{"compound": "CeFe4B4", "space_group": "P42/n", "method": "DFT-HSE06", "computed largest eigenvalue gap in the neighborhood of the Fermi level [eV]": 0.658, "computed energy gap between occupied and unoccupied states [eV]": 0.658}
{"compound": "Y3Pd3Zn2Cd", "space_group": "Amm2", "method": "optPBE-vdW", "remark": "doubtful: it includes the strain energy of another functional's geometry", "heat of formation [eV/atom]": -0.75}
{"compound": "Na4AgCl5 (11-20)", "space_group": "R-3m", "system": "7.9 Å slab", "method": "TASK", "E_vac − E_VBM [eV]": 5.41}
{"compound": "Hf2NbC3 (001)", "space_group": "I4/mmm", "system": "20.4 Å slab", "method": "DFT (LDA)", "workfunction [eV]": 3.90}
{"compound": "Heusler Co2MnGa (110)", "space_group": "Fm-3m", "system": "8.0 Å slab", "method": "vdW-DF-cx", "electronic DOS in a window of about ±0.2 eV centered on the Fermi energy [states/eV per atom]": 1.018, "DOS spin polarization near E_F [%]": 21.48, "max. atomic spin moment m_s [μB]": 3.174}
{"compound": "CaO3", "space_group": "Aea2", "method": "DFT-PBEsol", "mean atomic volume [A^3/atom]": 12.0}
{"compound": "Sc3Pd2Al3Si (10-10)", "space_group": "P-62m", "system": "12.2 Å slab", "method": "BLYP", "workfunction [eV]": 3.20}
{"compound": "rhodium metal", "system": "H_i⁰, 27 atoms per supercell", "method": "DFT (LDA)", "electronic DOS in a window of about ±0.4 eV centered on the Fermi energy [states/eV per atom]": 1.384}
{"compound": "Cr3Co", "space_group": "Cmcm", "system": "(001) surface, 6.0 Å film", "method": "DFT-r2SCAN", "remark": "doubtful", "magnetic moment [Bohr magnetons per atom]": 0.77}
{"compound": "ordered Sc0.5In0.5N (010)", "space_group": "Pmc21", "system": "18.3 Å slab", "method": "DFT-HSE06", "E_vac − E_CBM [eV]": 3.51}
{"compound": "Nb2W6Mo3", "space_group": "C2/m", "system": "(110) surface, 8.8 Å film", "method": "DFT-r2SCAN", "average nearest-neighbor distance ⟨d_NN⟩ [Å]": 2.660, "geometric slab thickness excluding atomic radii [Å]": 8.255, "shortest interatomic contact [Å]": 2.614}
{"compound": "Zr2ZnAl", "space_group": "Amm2", "method": "MACE-MPA-0 (machine-learned potential)", "remark": "without LO-TO splitting", "highest phonon wavenumber at q = 0 (without LO–TO splitting) [1/cm]": 288}
{"compound": "Sc4PAsBiSb", "space_group": "Imma", "method": "DFT-r2SCAN", "density ρ [g/cm^3]": 5.590, "average nearest-neighbor distance ⟨d_NN⟩ [Å]": 2.772, "unit-cell parameter a [Å]": 7.970, "cell parameter along the b axis [Å]": 11.36, "unit-cell parameter c [Å]": 8.095, "mean nearest-neighbour (NN) distance of bismuth for a coordination number of 6 [Å]": 2.977}
{"compound": "HfNbVMoO6", "space_group": "R3", "method": "DFT-HSE06", "remark": "doubtful: the cells may be in different spin or electronic states, so their differences needn't come from the stated change", "magnetic moment [Bohr magnetons per atom]": 0.40}
{"compound": "Ba3Pd2Ag7", "space_group": "C2/m", "system": "Ag_i⁰, 36-atom supercell, referenced to the pure elements", "method": "TM", "remark": "doubtful: it includes the strain energy of another functional's geometry", "E_form [eV]": 1.79}
{"compound": "Fe5As (010)", "space_group": "Cmmm", "system": "5.9 Å slab", "method": "HSE12s", "remark": "doubtful", "workfunction [eV]": 4.56}